Computed values

compound & case & method & remark & log10 of the equilibrium fractional coverage of the molecular (non-dissociated) precursor state at 250 °C, ignoring its reactions \\
\hline
amorphous HfO$_{2}$ with 6.7×10¹⁴ OH/cm² & tetrakis(dimethylamido)hafnium adsorbed on a full inhibitor layer of octylphosphonic acid (bound by OctPO3H2 + OH* → PC8H17O3* + H* + H2O; 5.0 per nm²), less one molecule per cell,, 10 Pa gas pressure, 1.19 nm² cell & transition-state theory on HSE06-D3(BJ)//r2SCAN+rVV10 & not checked against measurements; one patch of a glass that a learned potential made; the reference layer relaxed to a lower form; with estimated vibrations & -8.8 \\
bare Ru(0001) & HfCl4 adsorbed on a full inhibitor layer of butylsilane (bound by SiH3(nBu) → SiC4H10* + H2; 6.3 per nm²), 1.57 nm² cell, gas at 10 Pa & transition-state theory on optB88-vdW//r2SCAN+rVV10 & not checked against measurements; the reference layer relaxed to a lower form; with estimated vibrations & -9.0 \\
clean TiN (100) facet & tricarbonyl(cycloheptatriene)molybdenum adsorbed on a full inhibitor layer of pyridine (bound by pyridine → C5H4N* + ½ H2; 4.5 per nm²), less one molecule per cell,, 10 Pa gas pressure, 1.78 nm² cell & transition-state theory on rev-vdW-DF2//r2SCAN+rVV10 & not checked against measurements; its electronic state is in doubt; with estimated vibrations & -10.0 \\
clean W(110) & tetrakis(dimethylamido)hafnium adsorbed on a full inhibitor layer of (dimethylamino)dimethyl(octyl)silane (bound by SiMe2(nOct)(NMe2) → SiC11H26N* + CH3*; 1.3 per nm²), less one molecule per cell,, 10 Pa gas pressure, 1.48 nm² cell & transition-state theory on r2SCAN+rVV10 & not checked against measurements; with estimated vibrations & -5.1 \\
methylated amorphous SiO2 (a model of SiOCH), with 2.8 Si-CH3 and 1.4 OH per nm² & bis(1-dimethylamino-2-propoxo)copper adsorbed, 1.45 nm² cell, gas at 10 Pa & transition-state theory on rev-vdW-DF2//r2SCAN+rVV10 & not checked against measurements; one patch of a glass that a learned potential made; the slab may have a lower form & -3.3 \\
clean Mo(110) & Mo(CO)6 adsorbed on a full inhibitor layer of acetic acid (bound by AcOH → C2H3O* + O* + ½ H2; 3.9 per nm²), less one molecule per cell,, 10 Pa gas pressure, 1.54 nm² cell & transition-state theory on optB88-vdW//r2SCAN+rVV10 & not checked against measurements; with estimated vibrations & -4.9 \\
clean Cu(111) & tricarbonyl(trimethylenemethane)ruthenium adsorbed on a full inhibitor layer of imidazole (bound by imidazole → C3H3N2* + ½ H2; 6.1 per nm²), 10 Pa gas pressure, 1.48 nm² cell & transition-state theory on rev-vdW-DF2//r2SCAN+rVV10 & not checked against measurements; with estimated vibrations & -10.7 \\